According to GGA-PBE, HfSiC$_{2}$ [P3m1] (+1.5% biaxial strain in the (0001) plane) has an a-axis length of 3.364 Å, a lattice parameter c of 16.58 Å, a ρ of 7.071 g cm⁻³, an average nearest-neighbour interatomic distance of 2.004 Å, a distance from silicon to the closest atom in its first coordination shell of 1.887 Å and a longest center-to-vertex distance in the Si coordination polyhedron of 2.034 Å. At the GGA-PBE level, KAlMo$_{2}$O$_{8}$ (potassium aluminum molybdate) [P$\bar{3}$m1] (-2.4% biaxial strain in the (0001) plane) shows a calculated min. direct gap of 3.907 eV. According to HSE06@PBE, zinc-blende magnesium sulphide has a calculated min. direct gap of 4.360 eV. At the GGA-PBE level, Cs$_{2}$Ge$_{2}$Cl$_{3}$Br$_{3}$ [P$\bar{4}$m2] shows a formation energy of -1.26 eV/atom. At the PET-OMat-S+D3(BJ) (machine-learned potential) level, scandium gallium nitride (Sc$_{3}$GaN$_{4}$) [R$\bar{3}$m] (+0.75% uniaxial strain along [11-20]) shows a strain energy of 0.598 meV/atom and a uniaxial normal stress (compression negative) of 2.337 GPa. According to rSCAN, V$_{3}$Si (trivanadium silicide) [P6$_{3}$/mmc] has a total magnetic moment per atom of 0.27 μB/atom. At the r²SCAN level, a freestanding sheet of NbSe$_{2}$ (niobium diselenide) (+1% uniaxial strain along a shortest lattice vector) shows a density of states within about 0.2 eV of the Fermi energy of 0.671 states/eV per atom, a strain energy of 0.612 meV/atom and a uniaxial membrane stress (negative in compression) of 0.734 N/m. At the GW (G0W0 from PBE) level, TiPBr [P3m1] shows a calculated min. direct gap of 1.918 eV.